Simulation summary

When a (1 1 1) slab of vacancy-ordered double perovskite rubidium hexachloropalladate(IV) (17.1 Å thick film) is calculated with vdW-DF, the ionization energy is 6.53 eV.
When a (10-10) slab of Ga3Sc2AlN6 (gallium scandium aluminum nitride) (P31m) (14.8 Å thick film) is calculated with PBE, the ionization energy is 4.19 eV.
We ran HSE06@PBE on tripotassium phosphide(0001) (P6_3/mmc) (5.1 Å thick film) and found that its ionization energy is 2.49 eV.
When a (11-20) slab of CaCd2As2 (calcium cadmium arsenide) (P-3m1) (8.9 Å thick film) is calculated with PBE+D3, the ionization energy is 4.27 eV.